{"formula": "Y3Sc3P2As3Sb", "sg": "Cm", "xc": "DFT-r2SCAN", "remark": "doubtful: it includes the strain energy of another functional's geometry", "E_f [eV per atom]": -1.60}
{"formula": "C56H62Sn2", "sg": "#2", "xc": "HSE06+D3(BJ)", "calculated band gap [eV]": 1.84}
{"formula": "SrCaCd2O4", "sg": "I4/mmm", "xc": "DFT-PBEsol", "E_f [eV per atom]": -1.77}
{"formula": "PbMoF6", "sg": "#225", "xc": "DFT-PBEsol", "electronic density of states near the Fermi level (within about 0.2 eV) [states/eV per atom]": 1.002, "electron spin polarization in an energy window around E_F [%]": 100, "largest atomic spin magnetic moment [Bohr magnetons]": 1.675, "ΔE (vs. R-3m phase) [meV atom⁻¹]": -24.06}